In the lab, Cs2UO4 (I4/mmm) shows a = 4.38, c = 14.79 Å (K2MgF4 type) and a density of 6.59 g/cm³ (ceramic, 298 K, theoretical density from X-ray lattice parameters, spark plasma sintered sample, powder XRD). Cs2UO4 (I4/mmm) was studied in hybrid DFT (HSE06), where its cell length a equals 4.396 angstrom, its lattice parameter c equals 15.10 angstrom, its crystal density equals 6.463 g cm⁻³, its mean NN distance equals 2.339 angstrom and its minimum distance between any two atoms equals 1.901 angstrom.

Platinum at the germanium position in chalcopyrite ZnGeP$_{2}$ (1 in 8) was studied in DFT (r2SCAN), where its cell length a equals 5.465 angstrom, its lattice parameter c equals 10.62 angstrom, its mean dopant–neighbour distance over the 4 closest atoms equals 2.297 angstrom and its volumetric strain based on volume per atom equals -0.408 %.